Ba2ZnSnS5 (space group Cmc21), at 600 K
functional: r²SCAN+rVV10
lattice thermal conductivity along the a axis: 1.2 W m-1 K-1
κph ∥ b: 0.60 W m-1 K-1
lattice thermal conductivity along the c axis: 0.74 W m-1 K-1

HoO₂H₂Cl (space group P2₁/m, no. 11)
functional: r²SCAN+rVV10
mean on-site interatomic force constant (IFC) for Ho: 231 N/m
mean on-site interatomic force constant (IFC) for O: 390 N/m
mean on-site interatomic force constant (IFC) for H: 275 N/m
mean on-site interatomic force constant (IFC) for Cl: 67 N/m

PdSiSe3 (space group C2/m), at 300 K
functional: r²SCAN+rVV10
κ_lat: 8.9 W m-1 K-1
isotopically pure lattice thermal conductivity: 9.5 W m-1 K-1
phonon thermal conductivity for a grain size of 100 nm: 5.7 W m-1 K-1
lattice heat diffusivity: 5.7 mm²/s
isochoric heat capacity per unit volume: 1.58 MJ/(m³ K)
specific-heat-weighted anharmonic phonon linewidth in percent of frequency: 0.74

HfO2 (space group P42/nmc), at 300 K
functional: DFT-r2SCAN
κ_lat: 3.9 W m-1 K-1
isotopically pure lattice thermal conductivity: 3.9 W m-1 K-1
phonon thermal conductivity for a grain size of 100 nm: 3.6 W m-1 K-1
lattice heat diffusivity: 1.4 mm²/s
isochoric heat capacity per unit volume: 2.84 MJ/(m³ K)
specific-heat-weighted anharmonic phonon linewidth in percent of frequency: 7.3
observed: HfO2 (phase not stated): thermal conductivity = 1.73 W/(m K) (ceramic, density 9.0 g/cm3)

Al₈Fe₄Y (space group I4/mmm, no. 139)
functional: DFT-r2SCAN
first moment of the normalized yttrium partial phonon density of states: 153 1/cm
first moment of the normalized iron partial phonon density of states: 217 1/cm
first moment of the normalized aluminum partial phonon density of states: 276 1/cm

NbBiBaO₆ (space group P3̄1c, no. 163)
functional: DFT-r2SCAN
Froehlich coupling parameter of the electron polaron: 3.11
Eb (electron polaron): 155 meV
mean LO phonon frequency ωLO: 52 meV

TaTiC₂ (space group P4/mmm, no. 123)
functional: DFT-r2SCAN
S11 + S12 at 0 K: 1.39 1/TPa
elastic compliance constant s13 at T = 0 K: -0.27 1/TPa
elastic compliance constant s33 at T = 0 K: 1.64 1/TPa

α-molybdenum ditelluride, electrons in the conduction band
functional: HSE06+SOC
thermopower at 900 K for a doping level of 1e+18 cm⁻³: -672 uV/K
thermopower at 900 K for a doping level of 1e+19 cm⁻³: -535 uV/K
thermopower at 900 K for a doping level of 1e+20 cm⁻³: -340 uV/K
thermopower at 900 K for a doping level of 1e+21 cm⁻³: -157 uV/K

Sr₃Li₄Si₂N₆ (space group C2/m, no. 12), at T = 600 K
functional: DFT-r2SCAN
frequency ω at which the normalized cumulative κL reaches 50%: 86 1/cm
frequency ω at which the normalized cumulative κL reaches 90%: 539 1/cm

strontium magnesium pyrophosphate (SrMgP₂O₇) (space group P2₁/c, no. 14), free holes
functional: r²SCAN+SOC
remark: The holes are so heavy that they may hop rather than move in bands, which the calculation assumes
thermopower at 900 K for a doping level of 1e+18 cm⁻³: 840 uV/K
thermopower at 900 K for a doping level of 1e+19 cm⁻³: 641 uV/K
thermopower at 900 K for a doping level of 1e+20 cm⁻³: 443 uV/K
thermopower at 900 K for a doping level of 1e+21 cm⁻³: 243 uV/K

RuCa₃O₆ (space group P2₁/c, no. 14)
functional: DFT-r2SCAN
mean on-site interatomic force constant (IFC) for Ca: 123 N/m
mean on-site interatomic force constant (IFC) for Ru: 584 N/m
mean on-site interatomic force constant (IFC) for O: 166 N/m

Mg3SiO4F2 (space group Pnma)
functional: DFT-r2SCAN
εs: 6

ScPSe₂S₂ (space group P1̄, no. 2)
functional: r²SCAN+SOC
largest principal value of the undoped σ/τ tensor at 900 K: 0.0012 ×10¹⁸ per Ω m s
σ/τ (no doping, second principal direction, T = 900 K): 0.00056 ×10¹⁸ per Ω m s
relaxation-time-normalized conductivity at 900 K (undoped, third-highest principal value): 0.00012 ×10¹⁸ per Ω m s

Ta4Fe4Si7 (space group I4/mmm)
functional: DFT-r2SCAN
first moment of the normalized tantalum partial phonon density of states: 131 1/cm
first moment of the normalized iron partial phonon density of states: 263 1/cm
first moment of the normalized silicon partial phonon density of states: 332 1/cm

Mg3ZnO4 (space group R-3m)
functional: DFT-r2SCAN
maximum polar LO phonon wavenumber: 701 1/cm

TlCdCl3 (space group Pnma)
functional: r²SCAN and r²SCAN+rVV10
high-frequency dielectric constant: 3.93
ionic part of the relative permittivity: 8.62
refr. index: 1.98
birefringence: 0.017
reflectance in the transparent region below the gap: 0.108
electronic polarizability volume: 15.2 Å³ per formula unit